According to DFT-HSE06, As on F's site in alpha-AlF3 (space group R-3c) has a distance from the As atom to its nearest neighbour, F (charge +4) of 1.73 Å, a displacement of the As atom from the lattice site (charge +4) of 0.99 Å, a distance from the As atom to its nearest neighbour, F (charge +3) of 1.79 Å, a displacement of the As atom from the lattice site (charge +3) of 1.13 Å, a distance from the As atom to its nearest neighbour, F (charge +2) of 2.23 Å and a displacement of the As atom from the lattice site (charge +2) of 1.29 Å.